We ran LDA on SrTiSb (space group I4/mmm) (remark: doubtful: it includes the strain energy of another functional's geometry) and found that its E_f is -0.6 eV atom⁻¹.
When triclinic AlInTeS₅ (space group P1) is calculated with DSH, the computed energy gap is 2.7 eV.